Computed values

1. FeSi-type AlPt: PBEsol+SOC plasma energy 2.5 eV, root mean square Fermi speed 0.45 ×10⁶ m/s, states of both spins at Fermi level 0.17 per eV per atom, electron phonon coupling lambda 0.17, transport electron phonon coupling 0.18, phonon energy below which half of the transport coupling lies 12 meV